compound & symmetry & case & method & remark & result \\
\hline
IrLa2MgO6 & - & (010)-cut slab, ~8 Å thick, outermost O replaced by Se & r²SCAN & - & net spin moment 0.03 μB per atom \\
Ni2Pt3Fe7 & P2/m, monoclinic & - & WC & - & density of states within about 0.4 eV of the Fermi energy 0.877 states/eV per atom; spin polarization around the Fermi energy -44.06 %; largest on-site spin moment 2.778 Bohr magnetons \\
HgCu2O4 & I41/amd, tetragonal & neutral vacant Hg site (VHg), 28-atom host supercell & r2SCANh & doubtful & computed widest DOS gap near the Fermi level E_F 0.558 eV \\
bismuth tungsten oxide & P42/mnm, tetragonal & neutral interstitial H atom (H_i), 36-atom host supercell & HSE06 & - & computed widest DOS gap near the Fermi level E_F 2.450 eV; computed E_LUMO − E_HOMO 2.450 eV; total magnetization of the cell 1 Bohr magnetons; largest on-site spin moment 0.767 Bohr magnetons \\
filled skutterudite Fe4BaSb12 & - & neutral antisite Sb on the Fe sublattice (SbFe), 34-atom host supercell & TM & - & density of states within about 0.4 eV of the Fermi energy 0.364 states/eV per atom; spin polarization around the Fermi energy -9.28 %; total magnetization of the cell 0.817 Bohr magnetons; largest on-site spin moment 0.228 Bohr magnetons \\
CaMgAuAl & C2/m & (001) surface, 15.1 Å film & HSE06 & - & computed band gap 0.00 eV \\
Sn4TiS5Se5 & Cm, monoclinic & freestanding sheet, 2-layer-thick film & HSE03 & - & computed minimum direct band gap 1.156 eV \\
TaNaOCl4 & - & neutral vacant Na site (VNa) in a sheet, 28-atom host supercell & HSEsol & - & computed widest DOS gap near the Fermi level E_F 3.656 eV; total magnetization of the cell 1 Bohr magnetons; largest on-site spin moment 0.071 Bohr magnetons \\
GaCuNiLa (11-20) & R3m, rhombohedral & slab thickness = 10.5 Å & HSE12s & - & work function φ 3.42 eV \\
AuZrHf2N & P4/mmm, tetragonal & - & PBEsol & - & bulk elastic modulus 183 GPa \\
FeBiScMnO6 & R3, rhombohedral & - & LAK & - & computed band gap 0.00 eV \\
Ni5Ir (010) & Cm, monoclinic & slab thickness = 5.1 Å & HSE06 & - & net spin moment 0.93 μB per atom \\
NiRb3O2 & - & (100)-cut slab, ~9 Å thick, outermost Rb replaced by K & PBEsol & - & largest on-site spin moment 0.854 Bohr magnetons \\
B5PAs3Sb & R3m, rhombohedral & - & LDA & - & electron band mass 0.31 m0 \\
YZr3C2S2 & P3m1 & Si substituting for C (next to 6 Zr), 1 in 8 & SevenNet-0 (machine-learned potential) & - & ΔE_sub 1.22 eV \\
Hf5Fe2Au & I4/mcm & Zr substituting for Hf (14-fold site), 1 in 20 & HISS & - & density of states within about 0.4 eV of the Fermi energy 0.551 states/eV per atom \\
CdZnN12 & P1, triclinic & - & SOGGA & - & electron band mass 1.11 m0 \\
K2RuF2Cl4 & C2/m & neutral Ru vacancy, 36-atom cell, from the pure elements & r2SCAN+rVV10 & doubtful: it includes the strain energy of another functional's geometry & defect formation energy 7.83 eV \\
Rb2ThSnS4 & P2/m & neutral Th interstitial, 32-atom cell, from the pure elements & PBEsol & - & defect formation energy -0.59 eV \\
La4Al3FeC4N4 & I-42m & - & PBEsol & - & net spin moment 0.09 μB per atom \\
Al4NiCoIr2 & P4/mmm, tetragonal & Fe incorporated on the Ni sublattice (FeNi), 1 of 4 replaced & r2SCAN+rVV10 & - & ΔE_sub 0.75 eV \\
Zr2BiNaO6 & R3, rhombohedral & - & HSE06 & - & length of lattice vector a 5.724 Å; c lattice constant 14.42 Å \\
Pd3Pt & I4/mmm, tetragonal & neutral interstitial H atom (H_i), 32-atom host supercell & r²SCAN & - & density of states within about 0.4 eV of the Fermi energy 1.551 states/eV per atom \\
GdKS2 (11-20) & R-3m, rhombohedral & slab thickness = 6.1 Å & HISS & - & net spin moment 1.75 μB per atom \\
PtLa2N2 & I4/mmm, tetragonal & - & SOGGA & - & computed E_LUMO − E_HOMO 0.000 eV \\
Cs3H2F & Immm, orthorhombic & Ba incorporated on the Cs sublattice (BaCs) (site 2 of 2), 1 of 27 replaced & r²SCAN & - & length of lattice vector a 4.389 Å; length of lattice vector b 6.203 Å; c lattice constant 13.24 Å; average distance from the dopant site to its 6 nearest neighbors 2.704 Å; relative variation of the volume per atom -0.521 % \\
orthorhombic SnTi3 & - & - & MACE-MPA-0 (machine-learned potential) & - & mean atomic volume 17.9 Å³ per atom \\
TiTaNbRu3 & P4mm & - & PBEsol & - & wavenumber of the lowest-lying optical phonon at the Brillouin zone centre (negative if imaginary) 81.55 cm-1 \\
TiHfGe4 & C2/m, monoclinic & Zr incorporated on the Ti sublattice (ZrTi), 1 of 6 replaced & rev-vdW-DF2 & doubtful: it includes the strain energy of another functional's geometry & ΔE_sub -0.39 eV \\
GaZn2Y (10-10) & P63/mmc, hexagonal & slab thickness = 11.1 Å & r2SCAN-L & - & computed band gap 0.00 eV \\
Zn3GaO4 & I-42m & neutral H interstitial, 32-atom cell & r2SCAN+D4 & - & density of states within about 0.4 eV of the Fermi energy 0.089 states/eV per atom \\
Sn2CdPb2S5 & C2/m, monoclinic & neutral antisite Sn on the Pb sublattice (SnPb), 30-atom host supercell & HSE06 & doubtful: the cells may differ in a second way, such as a distortion that only some of them made, so their differences needn't come from the stated change & computed widest DOS gap near the Fermi level E_F 0.715 eV; computed E_LUMO − E_HOMO 0.715 eV \\